Within r2SCAN, BaIrAl₂ (R-3m, #166) is found to have a mean Bader charge (Ba) of 1.21 e, a mean Bader charge (Ir) of -4.22 e and a mean Bader charge (Al) of 1.50 e.